With r²SCAN, we obtain for a neutral Y-site vacancy (V_Y) in intermetallic YFe₂Ga in #51 a vacancy-induced change in total magnetic moment of 0.77 Bohr magnetons.